First-principles data

CsAgBr₂ in I4̄m2, tetragonal was studied in HSE06 under pressure (with r²SCAN+rVV10's cells and pressures), where its HSE06 volume deformation potential of the minimum direct band gap equals -1.70 eV.
PbIn₆I₁₀ in P3̄1c, trigonal was studied in HSE06 under pressure (with r²SCAN+rVV10's cells and pressures), where its HSE06 volume deformation potential of the minimum direct band gap equals 4.32 eV.
K2NaGaP2 in Ibam was studied in HSE06 under pressure (with r²SCAN+rVV10's cells and pressures), where its HSE06 volume deformation potential of the minimum direct band gap equals -5.34 eV.
Within HSE06 under pressure (with r²SCAN's cells and pressures), Na3AcO3 in Pm-3m is found to have a HSE06 volume deformation potential of the minimum direct band gap of 2.36 eV.
rubidium cadmium tribromide in P4/mbm, tetragonal was studied in HSE06 under pressure (with r²SCAN's cells and pressures), where its HSE06 volume deformation potential of the minimum direct band gap equals -3.27 eV.
Pr₄N₂Se₃ in C2/c, monoclinic was studied in HSE06 under pressure (with r²SCAN's cells and pressures) (remark: 4f levels left out), where its HSE06 volume deformation potential of the minimum direct band gap equals 1.57 eV.
Within HSE06 under pressure (with r²SCAN's cells and pressures), Tl₆SnI₁₀ in P3̄1c, trigonal is found to have a HSE06 volume deformation potential of the minimum direct band gap of 3.28 eV.
Within HSE06 under pressure (with r²SCAN's cells and pressures), Cs3ScO3 in C2/m is found to have a HSE06 volume deformation potential of the minimum direct band gap of -4.02 eV.